Calculated properties

* tetragonal CaNiGa (space group P4/nmm, tetragonal): r²SCAN perceptual lightness L* 76, CIELAB a* 4, color parameter b* 2, CIELAB chroma C* 5
* hexagonal Rh2ZrSb (space group P6_3/mmc, hexagonal): r²SCAN perceptual lightness L* 70, CIELAB a* 3, color parameter b* -9, CIELAB chroma C* 10
* tetragonal SrMgAu2Al (space group I-4m2, tetragonal): r²SCAN perceptual lightness L* 88, CIELAB a* 0.00, color parameter b* 9, CIELAB chroma C* 9
* rhombohedral Co2AuGe4 (space group R-3m, rhombohedral): r²SCAN perceptual lightness L* 76, CIELAB a* 2, color parameter b* 0.00, CIELAB chroma C* 2
* CaPd5Si (space group P4/mmm): r²SCAN perceptual lightness L* 78, CIELAB a* 0.00, color parameter b* 2, CIELAB chroma C* 2
* La2Ru2In3 (space group P-1): r²SCAN perceptual lightness L* 77, CIELAB a* 0.00, color parameter b* 2, CIELAB chroma C* 2
* tetragonal Mg4IrGa (space group I4/mcm, tetragonal): r²SCAN perceptual lightness L* 85, CIELAB a* -3, color parameter b* 14, CIELAB chroma C* 14
* orthorhombic Zr6Co2Ru (space group Immm, orthorhombic): r²SCAN perceptual lightness L* 81, CIELAB a* -1, color parameter b* 1, CIELAB chroma C* 1
* tetragonal Ba2AgGa7 (space group P-4m2, tetragonal): r²SCAN perceptual lightness L* 81, CIELAB a* 1, color parameter b* 1, CIELAB chroma C* 1
* monoclinic Mg3Pd2Pt2 (space group C2/m, monoclinic): r²SCAN perceptual lightness L* 80, CIELAB a* 1, color parameter b* 5, CIELAB chroma C* 5
* tetragonal Sc2Ni3RhSi4 (space group P-4m2, tetragonal): r²SCAN perceptual lightness L* 74, CIELAB a* 1, color parameter b* -1, CIELAB chroma C* 2
* Zr4TaIn3 (space group I4/mmm): r²SCAN perceptual lightness L* 80, CIELAB a* -1, color parameter b* 4, CIELAB chroma C* 5